Simulation summary

Q: What does SevenNet-l3i5 (machine-learned potential) give for ScIn2AlN4 (Cm)?
A: The lowest q = 0 optical phonon frequency ν_opt (minus sign if imaginary) is 90.65 1/cm.

Task: estimate the Tersoff (force field) result for GeSi5 (P3m1) (pressure: 1 GPa).
Answer: lowest q = 0 optical phonon frequency ν_opt (minus sign if imaginary) 116.4 1/cm

Q: What does MACE-MPA-0 (machine-learned potential) give for CoRuNi2Ge4 (Pm)?
A: The lowest q = 0 optical phonon frequency ν_opt (minus sign if imaginary) is 99.88 1/cm.

Task: estimate the LDA result for Mg2HgS2Se (Cm) (on the lattice of Cd2HgS2Se).
Answer: lowest q = 0 optical phonon frequency ν_opt (minus sign if imaginary) 45.20 1/cm

Q: What does MACE-MPA-0 (machine-learned potential) give for sodium bismuth sulfide (R-3m)?
A: The lowest q = 0 optical phonon frequency ν_opt (minus sign if imaginary) is 89.33 1/cm.

Q: What does r2SCAN give for tungsten trioxide (Cmcm)?
A: The lowest q = 0 optical phonon frequency ν_opt (minus sign if imaginary) is 71.33 1/cm.

Q: What does vdW-DF-cx give for 1T-PtSe2 (P-3m1)?
A: The lowest q = 0 optical phonon frequency ν_opt (minus sign if imaginary) is 166.9 1/cm.

Q: What does PBE give for Cu3PAs (Pmm2)?
A: The lowest q = 0 optical phonon frequency ν_opt (minus sign if imaginary) is 63.56 1/cm.

Q: What does r2SCAN give for AuAlTe2 (P-3m1)?
A: The lowest q = 0 optical phonon frequency ν_opt (minus sign if imaginary) is 48.10 1/cm.

Task: estimate the MACE-MPA-0 (machine-learned potential) result for Sc2PI3 (P4/mmm).
Answer: lowest q = 0 optical phonon frequency ν_opt (minus sign if imaginary) -96.22 1/cm

Q: What does r²SCAN+D3(BJ)-ATM give for HgO (P3221)?
A: The lowest q = 0 optical phonon frequency ν_opt (minus sign if imaginary) is 39.14 1/cm, the average electronic part of the relative permittivity is 5.502 and the polarization-averaged long-wavelength refractive index is 2.346.
As measured, HgO (Pnma) has a refractive index of 2.5 (293 K).

Task: estimate the PET-MAD-S 1.6 (machine-learned potential) result for MgCdHgS3 (P3m1).
Answer: lowest q = 0 optical phonon frequency ν_opt (minus sign if imaginary) 27.50 1/cm

Task: estimate the PET-MAD-S 1.6 (machine-learned potential) result for GaAlTe3 (C2/m).
Answer: lowest q = 0 optical phonon frequency ν_opt (minus sign if imaginary) -42.26 1/cm

Task: estimate the PET-OMat-S (machine-learned potential) result for Li3Mg5 (P3m1).
Answer: lowest q = 0 optical phonon frequency ν_opt (minus sign if imaginary) 47.01 1/cm

Task: estimate the SevenNet-l3i5 (machine-learned potential) result for CaPbZr2O6 (Pmm2).
Answer: lowest q = 0 optical phonon frequency ν_opt (minus sign if imaginary) 46.43 1/cm

Task: estimate the r2SCAN result for Pb2SSe (P4/mmm).
Answer: lowest q = 0 optical phonon frequency ν_opt (minus sign if imaginary) -43.83 1/cm

Task: estimate the PET-OMat-S (machine-learned potential) result for SnSi3 (P-4m2).
Answer: lowest q = 0 optical phonon frequency ν_opt (minus sign if imaginary) 97.47 1/cm

Task: estimate the PET-OMat-S (machine-learned potential) result for AlBNAs (R3m).
Answer: lowest q = 0 optical phonon frequency ν_opt (minus sign if imaginary) 154.1 1/cm

Q: What does PET-OMAD-S (machine-learned potential) give for Al2PAs (P-4m2)?
A: The lowest q = 0 optical phonon frequency ν_opt (minus sign if imaginary) is 109.2 1/cm.

Task: estimate the MACE-MPA-0 (machine-learned potential) result for SnSi3O8 (P1).
Answer: lowest q = 0 optical phonon frequency ν_opt (minus sign if imaginary) 62.49 1/cm

Task: estimate the MACE-MPA-0+D3(BJ) (machine-learned potential) result for BaBrI (F-43m) (pressure: 2 GPa).
Answer: lowest q = 0 optical phonon frequency ν_opt (minus sign if imaginary) 95.38 1/cm

Q: What does PET-OMAD-S+D3(BJ) (machine-learned potential) give for gallium antimonide (-2.4% [001] uniaxial strain, lateral dimensions fixed)?
A: The lowest q = 0 optical phonon frequency ν_opt (minus sign if imaginary) is 230.9 1/cm.

Task: estimate the Tersoff (force field) result for zinc oxide (uniaxial strain ε = +0.75% along [11-20]).
Answer: lowest q = 0 optical phonon frequency ν_opt (minus sign if imaginary) 125.6 1/cm

Q: What does LDA give for PtS2 (P-3m1) (-1.5% uniaxial strain along [11-20])?
A: The lowest q = 0 optical phonon frequency ν_opt (minus sign if imaginary) is 293.5 1/cm.